DFT results

DFT (r2SCAN) gives interstitial H near the interface of HfO2 on In-terminated InP(001) (1.5 Å into the InP from interface 2, the lower cation-terminated (001) face of InP against HfO2, bonded to 1 P at charge +1, bonded to 1 P at charge -1) (remark: one site in one model; shallow levels aren't counted) a stable charge from the valence band maximum to the conduction band minimum of InP of 1 e.